Calculated properties

## LuTe3 (Cmcm, no. 63)
r2SCAN+rVV10 results
V/N: 29.1 Å^3/atom